DFT results

[SevenNet-l3i5+D3(BJ) (machine-learned potential)] GaIn4P2As3 (space group Imm2), +3% biaxial strain in the (001) plane, other dimensions held: strain energy per atom = 18.40 meV/atom, average in-plane stress (tensile positive) = 3.459 GPa
[SevenNet-0 (machine-learned potential)] NiGaO3 (space group P6_3/mmc, hexagonal), +0.5% isotropic strain within the (11-20) plane: strain energy per atom = 0.178 meV/atom, average in-plane stress (tensile positive) = 0.558 GPa
[SevenNet-l3i5 (machine-learned potential)] Be2Al2Si2P5N (space group P1, triclinic), uniaxial strain ∥ [100]: -1.2%: strain energy per atom = 0.604 meV/atom, stress along the uniaxial loading direction (positive for tension) = -1.015 GPa
[r2SCAN+D3(BJ)] BeCdSeTe (space group Pmm2, orthorhombic), +1% isotropic strain within the (100) plane: strain energy per atom = 1.807 meV/atom, average in-plane stress (tensile positive) = 1.142 GPa
[r²SCAN] In2TeS (space group Pmn21), +2% uniaxial strain along [001], other dimensions held: strain energy per atom = 3.480 meV/atom, stress along the uniaxial loading direction (positive for tension) = 1.793 GPa
[MS1] CdZnTe2 (space group R3m), +6.75% shear strain between [1-100] and [0001]: strain energy per atom = 6.960 meV/atom, τ_shear = 1.070 GPa
[SevenNet-0 (machine-learned potential)] ScMo5 (space group C2/m, monoclinic), -1.5% isotropic strain within the (001) plane: strain energy per atom = 2.338 meV/atom, average in-plane stress (tensile positive) = -1.341 GPa
[PET-MAD-S 1.6+D3(BJ) (machine-learned potential)] tetradymite-type Bi2Te2Se, sheared by +5.4% between the [11-20] and [1-100] axes: strain energy per atom = 6.526 meV/atom, τ_shear = 1.182 GPa
[N12] CdCN2 (space group R-3m, rhombohedral), sheared by +3% between the [0001] and [11-20] axes: strain energy per atom = 0.658 meV/atom, τ_shear = 0.489 GPa
[vdW-DF2] MgZn3O4 (space group P-4m2, tetragonal), (001) in-plane biaxial strain of +3%, no out-of-plane cell relaxation: strain energy per atom = 16.61 meV/atom, average in-plane stress (tensile positive) = 6.641 GPa
[r²SCAN] AlBP2 (space group Pmn2_1, orthorhombic), +2.25% strain along the [100] axis, no transverse cell relaxation: strain energy per atom = 5.276 meV/atom, stress along the uniaxial loading direction (positive for tension) = 4.764 GPa
[r2SCAN+rVV10] wolframite-type InVO4 (space group P2/c, monoclinic), +3% isotropic strain within the (001) plane: strain energy per atom = 16.35 meV/atom, average in-plane stress (tensile positive) = 7.623 GPa
[r²SCAN] Mg3ZnO4 (space group R-3m, rhombohedral), uniaxial strain ∥ [0001]: -1%: strain energy per atom = 1.032 meV/atom, stress along the uniaxial loading direction (positive for tension) = -3.326 GPa
[GGA-PBEsol] SrAl2C2 (space group P-3m1, trigonal), +1% isotropic strain within the (0001) plane: strain energy per atom = 2.420 meV/atom, average in-plane stress (tensile positive) = 2.885 GPa
[GGA-PBEsol] cubic Mg2Si, +1% isotropic strain within the (111) plane: strain energy per atom = 1.698 meV/atom, average in-plane stress (tensile positive) = 1.277 GPa
[r²SCAN] alpha-Zr2N2S, uniaxial strain ∥ [0001]: -1.6%: strain energy per atom = 2.699 meV/atom, stress along the uniaxial loading direction (positive for tension) = -3.526 GPa
[r²SCAN] Ga7P3As3Sb (space group R3m), +2.4% uniaxial strain along [0001], other dimensions held: strain energy per atom = 6.161 meV/atom, stress along the uniaxial loading direction (positive for tension) = 3.571 GPa
[r²SCAN] RbLi2SbBr6 (space group R-3, rhombohedral), (0001) in-plane biaxial strain of +1.6%, no out-of-plane cell relaxation: strain energy per atom = 2.006 meV/atom, average in-plane stress (tensile positive) = 0.557 GPa
[optPBE-vdW] Cu2Sc2STe3 (space group C2, monoclinic), +0.5% isotropic strain within the (100) plane: strain energy per atom = 0.254 meV/atom, average in-plane stress (tensile positive) = 0.406 GPa
[SCAN+rVV10] cinnabar (HgS) (space group P3221), +0.75% uniaxial strain along [0001]: strain energy per atom = 0.166 meV/atom, stress along the uniaxial loading direction (positive for tension) = 0.309 GPa
[GGA-PBEsol] HgZn4S5 (space group I-4, tetragonal), (001) in-plane biaxial strain of +1.6%, no out-of-plane cell relaxation: strain energy per atom = 5.022 meV/atom, average in-plane stress (tensile positive) = 2.399 GPa
[GGA-PBEsol] chalcopyrite CuGaSe2, uniaxial strain ∥ [100]: +0.8%: strain energy per atom = 0.230 meV/atom, stress along the uniaxial loading direction (positive for tension) = 0.432 GPa
[PET-MAD-S 1.6 (machine-learned potential)] GaAlNAs (space group R3m, rhombohedral), sheared by +3.6% between the [0001] and [11-20] axes: strain energy per atom = 3.225 meV/atom, τ_shear = 1.836 GPa
[GGA-PBEsol] MoW3O12 (space group Pm), +1.6% biaxial strain in the (001) plane: strain energy per atom = 6.566 meV/atom, average in-plane stress (tensile positive) = 4.619 GPa